Computed values

h-WO3 (P6/mmm, No. 191), Ag(W) center, with 16.7% silver by SCAN+rVV10 (remark: doubtful: the moment doesn't fit the electron count, so bands are partly filled on this k-mesh) -> net spin moment of the cell 1.222 μB, largest spin moment on one atom 0.116 μB
CaAl2O4 (P21/m, No. 11), Be(Al) center (site 2 of 2), sublattice concentration 1/8 by HSE (remark: doubtful) -> net spin moment of the cell 1 μB
CdCr2SnO6 (R3), In substituting for Cd, 1 in 4 by r²SCAN -> net spin moment of the cell 24.93 μB, largest spin moment on one atom 3.021 μB
AlN, Ge(N) center, sublattice concentration 1/24 by AK13 -> net spin moment of the cell 0.996 μB, largest spin moment on one atom 0.341 μB
Mg2CdZn2S5 (I-4m2, No. 119), Sb(S) center (next to 2 Cd and 2 Mg), sublattice concentration 1/25 by AK13 -> net spin moment of the cell 0.998 μB, largest spin moment on one atom 0.292 μB
GaAlAs2 (P3m1), neutral As vacancy (site 5 of 6), 48-atom cell by LDA (remark: doubtful: the moment doesn't fit the electron count, so bands are partly filled on this k-mesh) -> net spin moment of the cell 0.556 μB, largest spin moment on one atom 0.123 μB
Ru2Co (P-3m1, No. 164), Fe(Ru) center, sublattice concentration 1/18 by r²SCAN (remark: doubtful) -> net spin moment of the cell 23.59 μB
WMoS4 (Cm), Nb substituting for Mo (site 1 of 2), 1 in 6 by GGA-PBEsol (remark: doubtful) -> net spin moment of the cell 0.000 μB, largest spin moment on one atom 0.000 μB
InGa3Te3Se (P3m1, No. 156), Hg(Ga) center (site 1 of 3), sublattice concentration 1/12 by HSE06+D3(BJ) (remark: doubtful) -> net spin moment of the cell 0.500 μB, largest spin moment on one atom 0.053 μB
graphite (C) (P63/mmc, No. 194), Al(C) center (site 1 of 2), sublattice concentration 1/48 by rVV10 (remark: doubtful: the moment doesn't fit the electron count, so bands are partly filled on this k-mesh) -> net spin moment of the cell 0.701 μB, largest spin moment on one atom 0.036 μB
BaAu2SnS4 (C2221, No. 20), Sn-site vanadium, sublattice concentration 1/4 by GGA-PBEsol -> net spin moment of the cell 1 μB, largest spin moment on one atom 0.884 μB
Rb2MgCdF6 (P4/mmm, No. 123), V(Cd) (q = 0) center, periodic cell with 40 atoms by vdW-DF-C09 (remark: doubtful: the moment doesn't fit the electron count, so bands are partly filled on this k-mesh) -> net spin moment of the cell 1.887 μB, largest spin moment on one atom 0.205 μB
scheelite-type YVO4, Ni(V) center, with 25% nickel by r²SCAN (remark: doubtful: two programs disagree under PBEsol) -> net spin moment of the cell 5 μB, largest spin moment on one atom 2.135 μB
Ni2SiO4 (Fd-3m), Cr substituting for Ni, 1 in 16 by r²SCAN -> net spin moment of the cell 32 μB, largest spin moment on one atom 2.555 μB
FrYO2 (P63/mmc), neutral O interstitial, 32-atom cell by r²SCAN -> net spin moment of the cell 2 μB, largest spin moment on one atom 0.981 μB
LiNbO3-type LiTaO3, Ba(Ta) center, sublattice concentration 1/8 by r²SCAN -> net spin moment of the cell 3 μB, largest spin moment on one atom 0.576 μB